First-principles data

rutile TiO2, (100) film at +1% biaxial strain, space group C2/m / r2SCAN+rVV10 (remark: not checked against measurements; its symmetry isn't settled) / mean bond length of Ti: 1.960 Å / shortest bond of Ti: 1.940 Å / effective coordination number of Ti: 6 / largest displacement of Ti from its ideal site: 0.03 Å / largest displacement of O from its ideal site: 0.03 Å